a-Ta₂O₅ between two TiN(001) contacts (5.2 extra O/nm²), Ta atom (bonded to 5 O at 1.83 to 2.18 Å; 3.3 Å into the amorphous Ta2O5 from the electrode's outer plane) in a stack
functional: r²SCAN ΔSCF
remark: atoms' shifts narrowly missed their lab check; one small model of the interface; a final state screened by an electron from the metal, up to 1 eV under the poorly screened one; the oxide's binding energies are probably too high
difference of the Ta 4f binding energy from that of gaseous TaF5 (the solid's counted from the Fermi level, and the gas's from the vacuum level): -10.16 eV

a-HfO₂ between two TaN(001) contacts, Ta atom (bonded to 6 N at 2.21 to 2.29 Å and 1 Ta at 2.75 Å; 2.2 Å into the electrode from the electrode's outer plane) in a stack
functional: r²SCAN ΔSCF
remark: atoms' shifts narrowly missed their lab check; one small model of the interface
difference of the Ta 4f binding energy from that of gaseous TaF5 (the solid's counted from the Fermi level, and the gas's from the vacuum level): -12.16 eV
core-level Ta 4f binding-energy shift (relative to the mean line inside the electrode): -0.40 eV